r²SCAN+rVV10 run on amorphous SiO₂ with a methylated surface, used as a model of SiOCH, having 2.8 Si-CH₃ and 1.4 OH per square nanometer, reaction OH* + toluidine → C7H8N* + H2O (toluidine = p-toluidine), 1.45 nm² supercell (remark: one patch of a glass that a learned potential made; the slab may have a lower form) finished: H-O distance at the transition state (a bond that the reaction forms) = 1.22 Å, Si-N distance at the transition state (a bond that the reaction forms) = 1.84 Å, N-H distance at the transition state (a bond that the reaction breaks) = 1.29 Å, Si-O distance at the transition state (a bond that the reaction breaks) = 1.95 Å, lower bound on the transition state's imaginary frequency = 1118 cm-1, zero-point correction to the transition-state energy (relative to the separated reactants) = -0.03 eV
HSE06 hybrid DFT run on zinc-blende SiGe, nickel on the silicon site (Ni_Si), ordered-alloy cell, N↑ − N↓ equivalent to 2 μB with defect charge 0 and 1 μB with defect charge -1 (remark: the same atoms are lower as another defect; the spin is unsure; such energies were too low in their lab check) finished: vertical emission energy if radiative (electron capture at charge 0) = 0.61 eV, vertical photoionization energy (electron release from charge -1) = 0.88 eV, vertical emission energy if radiative (hole capture at charge -1) = 0.21 eV, vertical photoionization energy (hole release from charge 0) = 0.49 eV
optB88-vdW on rev-vdW-DF2 geometries run on pristine W(110), ordered monolayer of the carboxylic acid C13H10O2 (R-COOH → RCOO* + ½ H2, R = biphenyl-4-yl) (remark: not checked against measurements; a small difference, which magnifies errors; at one density or more, a carboxylate has bent over, and binds through its carbon too) finished: reaction energy per added molecule (on going from 3.54 to 4.04 per nm², negative if favourable) = -3.9 eV
ωB97M-V//r²SCAN+rVV10 run on clean monoclinic ZrO₂(-111) surface, etch step *Zr + *OH + HF(g) → *Zr-F + H2O(g) (HF turning OH into H2O; once the site has reacted with 1 HF), 1.33 nm² surface cell (remark: not checked against measurements; no saddle was found; the barrier from the intact adsorbed state is unknown) finished: overall barrier (largest rise from any state to a later one, desorption included) = 0.69 eV